{"formula": "TiMnCu₄In₂", "sg": "P4/mmm", "case": "cobalt substitutional on manganese, 1 out of 4", "xc": "PBEsol+DMFT", "largest lasting moment of a d shell in the paramagnet [μB]": 3.595, "largest instantaneous moment of a d shell [μB]": 3.715}
{"formula": "rhombohedral double perovskite Ba₂BiTaO₆", "case": "palladium substitutional on bismuth, 1 out of 4", "xc": "PBEsol+DMFT", "largest lasting moment of a d shell in the paramagnet [μB]": 1.509, "largest instantaneous moment of a d shell [μB]": 1.625}
{"formula": "Mn₂Se₃", "sg": "R3̄", "xc": "PBEsol+DMFT", "largest lasting moment of a d shell in the paramagnet [μB]": 3.175, "largest instantaneous moment of a d shell [μB]": 3.441}
{"formula": "ZrTiAs(100) surface", "sg": "I4/mmm", "case": "d_slab = 3.7 Å", "xc": "PBEsol+DMFT", "largest lasting moment of a d shell in the paramagnet [μB]": 0.661, "largest instantaneous moment of a d shell [μB]": 1.767, "mass enhancement of the quasiparticles": 1.263}
{"formula": "Ti2Mo", "sg": "I4/mmm", "case": "(001) surface, 4.7 Å film", "xc": "PBEsol+DMFT", "largest lasting moment of a d shell in the paramagnet [μB]": 0.165, "largest instantaneous moment of a d shell [μB]": 1.748, "mass enhancement of the quasiparticles": 1.175}
{"formula": "ScIn2CrO6", "sg": "R3", "case": "Ga substituting for In (site 2 of 2), 1 in 8", "xc": "PBEsol+DMFT", "largest lasting moment of a d shell in the paramagnet [μB]": 2.939, "largest instantaneous moment of a d shell [μB]": 3.069}
{"formula": "BaRuTeO₆", "sg": "P312", "xc": "PBEsol+DMFT", "largest lasting moment of a d shell in the paramagnet [μB]": 1.713, "largest instantaneous moment of a d shell [μB]": 2.069}
{"formula": "Sr₂CuO₃ (distrontium cuprate)", "sg": "Immm", "xc": "PBEsol+DMFT", "largest lasting moment of a d shell in the paramagnet [μB]": 0.140, "largest instantaneous moment of a d shell [μB]": 0.760, "mass enhancement of the quasiparticles": 1.607}
{"formula": "Ta₃CrSe₈", "sg": "P6̄m2", "case": "neutral selenium interstitial, calculated in a cell of 36 atoms", "xc": "PBEsol+DMFT", "remark": "not the ground state", "largest lasting moment of a d shell in the paramagnet [μB]": 2.273, "largest instantaneous moment of a d shell [μB]": 2.851}
{"formula": "RbMnO6I", "sg": "P312", "xc": "PBEsol+DMFT", "largest lasting moment of a d shell in the paramagnet [μB]": 2.957, "largest instantaneous moment of a d shell [μB]": 3.166}
{"formula": "PtPdSe₄", "sg": "C2/m", "case": "two-dimensional structure, 1-layer-thick film", "xc": "PBEsol+DMFT", "largest lasting moment of a d shell in the paramagnet [μB]": 0.000, "largest instantaneous moment of a d shell [μB]": 0.978}
{"formula": "TiSnS₄", "sg": "P2₁/c", "xc": "PBEsol+DMFT", "largest lasting moment of a d shell in the paramagnet [μB]": 0.064, "largest instantaneous moment of a d shell [μB]": 1.450, "mass enhancement of the quasiparticles": 1.067}